DFT results

TASK on r2SCAN geometries gives the F-43m GaP host with magnesium incorporated at 1.56% of the gallium lattice positions (3.9×10²⁰ cm⁻³) (periodic array of neutral dopants, at the undoped r2SCAN lattice, no spin-orbit coupling) (remark: not checked against measurements) an rms hole–impurity matrix element times supercell volume at momentum transfer 0.50 Å⁻¹, 0.20 eV from the band edge of 31 eV Å³.